{"formula": "WNb3S7Se", "sg": "P3m1", "case": "neutral W-on-Nb antisite (site 3 of 3), 36-atom cell", "xc": "PBE+D3(BJ)", "average outward relaxation of the first-neighbor shell around the defect [angstrom]": -0.044, "largest displacement of a host atom [angstrom]": 0.045}
{"formula": "wurtzite tin carbide", "case": "Vac_Sn× defect, 36-atom cell", "xc": "DFT (PBEsol)", "average outward relaxation of the first-neighbor shell around the defect [angstrom]": 0.195, "largest displacement of a host atom [angstrom]": 0.211}
{"formula": "Ge3Si3N8", "sg": "Pm", "case": "neutral Ge vacancy (site 2 of 3), 28-atom cell", "xc": "DFT (LDA)", "average outward relaxation of the first-neighbor shell around the defect [angstrom]": -0.019, "largest displacement of a host atom [angstrom]": 0.203}
{"formula": "hexagonal tungsten carbide", "sg": "P6̄m2", "case": "Vac_W× defect, 36-atom cell", "xc": "DFT (PBEsol)", "average outward relaxation of the first-neighbor shell around the defect [angstrom]": 0.096, "largest displacement of a host atom [angstrom]": 0.110}
{"formula": "Ga2TeSe", "sg": "P3m1", "case": "neutral Ga vacancy (site 5 of 8), 48-atom cell", "xc": "PBE+D3(BJ)", "average outward relaxation of the first-neighbor shell around the defect [angstrom]": -0.666, "largest displacement of a host atom [angstrom]": 2.176}
{"formula": "Mg4InSb", "sg": "R-3m", "case": "neutral Sb-on-In antisite, 24-atom cell", "xc": "DFT (PBEsol)", "average outward relaxation of the first-neighbor shell around the defect [angstrom]": 0.119, "largest displacement of a host atom [angstrom]": 0.131}
{"formula": "Ag₃Br₂I", "sg": "P3̄m1", "case": "Vac_Ag× defect (next to 6 Br), 24-atom cell", "xc": "DFT (PBE)", "average outward relaxation of the first-neighbor shell around the defect [angstrom]": 0.086, "largest displacement of a host atom [angstrom]": 0.086}
{"formula": "zinc-blende aluminum nitride", "case": "Vac_Al× defect, 32-atom cell", "xc": "DFT (PBE)", "average outward relaxation of the first-neighbor shell around the defect [angstrom]": 0.215, "largest displacement of a host atom [angstrom]": 0.215}
{"formula": "yttrium scandium tantalum oxide YScTa₂O₈", "sg": "P2", "case": "Vac_O× defect (next to 1 Sc, 1 Ta and 1 Y), 24-atom cell", "xc": "DFT (LDA)", "average outward relaxation of the first-neighbor shell around the defect [angstrom]": -0.049, "largest displacement of a host atom [angstrom]": 0.339}
{"formula": "FeCuIr4Se8", "sg": "F-43m", "case": "neutral Se vacancy (next to 1 Fe and 3 Ir), 28-atom cell", "xc": "DFT (PBE)", "remark": "not the ground state", "average outward relaxation of the first-neighbor shell around the defect [angstrom]": 0.052, "largest displacement of a host atom [angstrom]": 0.207}
{"formula": "GeN₄Si₂", "sg": "P2₁/m", "case": "Vac_Ge× defect, 28-atom cell", "xc": "DFT (LDA)", "average outward relaxation of the first-neighbor shell around the defect [angstrom]": 0.081, "largest displacement of a host atom [angstrom]": 0.148}
{"formula": "ordered Mg₀.₅Cd₀.₅Se", "sg": "I4̄2d", "case": "Cd_Mg× defect, 32-atom cell", "xc": "DFT (PBEsol)", "average outward relaxation of the first-neighbor shell around the defect [angstrom]": 0.059, "largest displacement of a host atom [angstrom]": 0.060}